Calculated properties

Q: What does r²SCAN+rVV10 on rev-vdW-DF2 geometries give for an ordered monolayer of the alkyne C14H26 (R-C≡CH → RCC* + ½ H2, R = dodecyl) on clean Co(0001) (4.76 molecules per nm², 1 per cell) (remark: not checked against measurements; uncertain by about 0.2 μB)?
A: The FM slab spin moment difference, coated minus uncoated is -0.5 μB per molecule.